compound, space group, system, theory, result
Ga₂AlAsSb₂, P3m1, -, DFT-r2SCAN, cell parameter a 4.249 Å; length of lattice vector c 10.38 Å
HgPbO₃, R3̄c, "nitrogen at the oxygen position, dopant: N, 16.7%", DFT-PBEsol, cell parameter a 5.883 Å; length of lattice vector c 14.54 Å; avg. dopant–NN distance (3 neighbors) 2.240 Å; ΔV/V (per-atom volumes) 1.154 %
Fe₂Co₃Ni₃, Fmmm, "aluminum at the nickel position (next to 6 Co, 4 Fe and 2 Ni), dopant: Al, 8.33%", DFT-PBEsol, cell parameter a 6.970 Å; b 6.932 Å; length of lattice vector c 7.058 Å; avg. dopant–NN distance (12 neighbors) 2.499 Å; ΔV/V (per-atom volumes) 0.684 %
ordered KBr₀.₅I₀.₅, P4/mmm, -, DFT-PBE, cell parameter a 4.189 Å; length of lattice vector c 8.372 Å; ρ 3.222 g cm⁻³; ⟨d_NN⟩ 3.599 Å; shortest interatomic contact 3.571 Å
Mo₂S₂SeTe, P3m1, "iodine at the tellurium position, 1 in every 4 substituted", r2SCAN+D3(BJ), cell parameter a 3.287 Å; length of lattice vector c 12.96 Å; ΔV/V (per-atom volumes) -0.148 %
InAlSTe₂, -, two-dimensional crystal, DFT-PBE, cell parameter a 3.928 Å; distance between the outermost atomic planes 6.706 Å
Cd3Ga2O6, Cm, -, DFT-PBEsol, cell parameter a 5.769 Å; b 3.331 Å; length of lattice vector c 15.27 Å
M'-type yttrium orthotantalate, -, "lutetium at the yttrium position, 1 in every 4 substituted", DFT-PBE, cell parameter a 5.112 Å; b 5.533 Å; length of lattice vector c 5.296 Å; avg. dopant–NN distance (8 neighbors) 2.364 Å; ΔV/V (per-atom volumes) -0.805 %
YSc₂N₃, I4/mmm, -, DFT (LDA), cell parameter a 3.248 Å; length of lattice vector c 13.69 Å; ρ 5.079 g cm⁻³; ⟨d_NN⟩ 2.198 Å; avg. distance from Y to its 6 NNs 2.317 Å
InGa₂Al₃N₆, Cm, "oxygen at the nitrogen position (next to 1 Al, 1 Ga and 2 In), 1 in every 18 substituted", DFT-r2SCAN, cell parameter a 11.81 Å; b 3.183 Å; length of lattice vector c 7.636 Å; avg. dopant–NN distance (4 neighbors) 2.053 Å; ΔV/V (per-atom volumes) 0.377 %
WMo₂, Fmmm, -, DFT-PBEsol, cell parameter a 3.138 Å; b 4.439 Å; length of lattice vector c 13.30 Å; ρ 13.47 g cm⁻³; ⟨d_NN⟩ 2.711 Å; shortest interatomic contact 2.707 Å
HfSSe, P3m1, "phosphorus at the sulfur position, 1-in-9 doping, with +1.5% equibiaxial strain parallel to (0001)", PBE+D3(BJ), cell parameter a 3.715 Å; length of lattice vector c 5.818 Å; avg. dopant–NN distance (3 neighbors) 2.554 Å; ΔV/V (per-atom volumes) -1.412 %